r2SCAN run on YAlGeO₅ [Pbam, #55] finished: lattice constant a = 7.247 Å, lattice constant b = 8.336 Å, lattice constant c = 5.614 Å, density = 5.259 g/cm³, mean distance to the nearest neighbour = 1.890 Å, shortest distance from Y to its first shell of neighbours = 2.277 Å
r2SCAN run on ordered Hf₀.₅Zr₀.₅B₂ [P6/mmm, #191] finished: density of states within about 0.2 eV of the Fermi level = 0.099 states/eV per atom
r2SCAN+rVV10 run on C₁₄H₂₄Ge₂ [C2/m, #12] (remark: doubtful) finished: hole mass (harmonic mean over directions) = 2.580 m_e
PET-OMat-S (machine-learned potential) run on MoTa₃Co₇Cu [P3m1, #156] finished: bulk modulus = 210 GPa
PBEsol run on Nb₃MnO₆ [P6₃22, #182] finished: formation energy = -2.35 eV per atom
r2SCAN run on ordered LuSc₃Sb₀.₅As₃.₅ [Imm2, #44], +1% [010] uniaxial strain finished: longest distance from Sb to its first shell of neighbours = 2.903 Å, mean transverse strain = -0.182 %
r2SCAN run on InGaCdO₄ [R3m, #160] finished: density = 6.728 g/cm³, mean distance to the nearest neighbour = 2.036 Å, lattice constant a = 3.375 Å, lattice constant c = 27.09 Å, mean distance from the Cd site to its 4 nearest neighbours = 2.157 Å
BEEF-vdW run on PtAl₄Sn [P4/mmm, #123] finished: volume = 20.4 Å³ per atom
PBEsol run on ordered Zr₀.₇₅Ti₀.₂₅O₂ [P4̄3m, #215], -2.4% equibiaxial strain in (001) (remark: doubtful) finished: mean electron effective mass = 2.14 electron masses
HSE06 run on BaMnO₂ [P3₁21, #152] finished: net magnetic moment = 1.25 μB per atom
PBEsol run on USrO4 [R-3m] finished: volume = 13.5 Å³ per atom
PBEsol+DMFT run on Na₂SiMoN₄ [I4̄, #82], +3% equibiaxial strain in (001) finished: calculated band gap = 2.96 eV
WC run on Ba₄PTe₂Br [I4/mmm, #139] finished: formation energy = -1.67 eV per atom
PBEsol run on ordered Ti₂IrSi₁.₅Ge₀.₅ [Immm, #71] finished: formation energy = -0.90 eV per atom
PBEsol run on Hf₅Zn₄Al [P4/mmm, #123] finished: formation energy = -0.22 eV per atom
PBEsol run on MgTaCo6 [P4/mmm] finished: formation energy = 0.00 eV per atom